DFT (r2SCAN) gives Zr₂SeS₂ [Fddd] a net moment of 0.00 μB/atom.

DFT (r2SCAN) gives CaPtGe [Pnma] a net moment of 0.00 μB/atom.

DFT (r2SCAN) predicts that BaMg₂S₃ [Immm] has a net moment of 0.00 μB/atom.

DFT (r2SCAN) gives ordered ZnSnSb₀.₅P₁.₅ [C2] a net moment of 0.00 μB/atom.

DFT (r2SCAN) predicts that chalcopyrite AgAlSe₂ has a net moment of 0.00 μB/atom.

DFT (r2SCAN) gives W₁₅Mo₁₆Fe [F4̄3m] (remark: the magnetic order is undecided) a net moment of 0.09 μB/atom.

DFT (r2SCAN) gives Pt₆Cu₂Al [P4₂/mnm] a net moment of 0.00 μB/atom.

r2SCAN+U gives PbMg₄Fe₃P₁₆O₄₈ [P1̄] (remark: the magnetic order is undecided) a net moment of 0.06 μB/atom.

r2SCAN+rVV10 gives CuGa₅Te₈ [P4̄2m] a net moment of 0.00 μB/atom.

DFT (r2SCAN) gives Y₅Al₃ [P6₃/mcm] (remark: the magnetic order is undecided) a net moment of 0.04 μB/atom.

DFT (r2SCAN) gives Nb₅Si₃ [I4/mcm] a net moment of 0.00 μB/atom.

DFT (r2SCAN) gives Ta₅Pd₂ [I4/mmm] a net moment of 0.00 μB/atom.

DFT (r2SCAN) gives ZrGe₂ [Cmcm] a net moment of 0.00 μB/atom.

r2SCAN+rVV10 predicts that CdInAsS [R3m] has a net moment of 0.00 μB/atom.

DFT (r2SCAN) predicts that CuAuSn [I4/mmm] has a net moment of 0.00 μB/atom.

hybrid DFT (HSE06) predicts that PaV3O6 [R3] has a net moment of 0.20 μB/atom.

r2SCAN+rVV10 gives Ba₃H₅I [P6̄m2] a net moment of 0.00 μB/atom.

DFT (r2SCAN) predicts that SrAg₂GeS₄ [I4̄2m] has a net moment of 0.00 μB/atom.

r2SCAN+D4 gives HfTa₂Se₆ [C2/m] a net moment of 0.00 μB/atom.

r2SCAN+rVV10 predicts that GeSiTe₃ [C2/c] has a net moment of 0.00 μB/atom.

DFT (r2SCAN) gives Hg₂OS [I4̄2d] a net moment of 0.00 μB/atom.

DFT (r2SCAN) gives GaAlSb2 [R3m] a net moment of 0.00 μB/atom.

DFT (r2SCAN) predicts that Ba3ScIr2O9 [P63/mmc] (remark: the magnetic order is undecided) has a net moment of 0.05 μB/atom.

DFT (r2SCAN) gives V3Te [Pm-3n] a net moment of 0.00 μB/atom.